Within DFT (PBEsol), a V_H^0 center in trigonal AgH (P3m1) (cell size N_atoms = 36) is found to have a mean outward shift of the defect site's first shell of neighbours of -0.128 Å and a largest shift of a host atom of 0.135 Å.
Within r²SCAN+D3(BJ), a V_Te^0 center (site 1 of 3) in monoclinic ordered Bi2Se1.5Te1.5 (Cm) (cell size N_atoms = 30) is found to have a mean outward shift of the defect site's first shell of neighbours of -0.197 Å and a largest shift of a host atom of 0.215 Å.
Within DFT (PBE), a Si_Ge^0 center in monoclinic GeSi2 (C2/m) (cell size N_atoms = 36) is found to have a mean outward shift of the defect site's first shell of neighbours of -0.041 Å and a largest shift of a host atom of 0.044 Å.
Within DFT (r2SCAN), a neutral Sn-on-Te antisite in SnSb2S2Te2 (R-3m) (28-atom cell) is found to have a mean outward shift of the defect site's first shell of neighbours of -0.154 Å and a largest shift of a host atom of 0.513 Å.